Simulation summary

- monoclinic InTiSeBr5 in #3: r2SCAN+rVV10 density 4.61 g/cm³, cohesive energy 3.33 eV/atom